amorphous Si82Ta18 oxynitride with 36% N was studied in hybrid DFT (HSE06) (remark: a learned potential made the glass), where its calculated band gap including tail states equals 3.120 eV.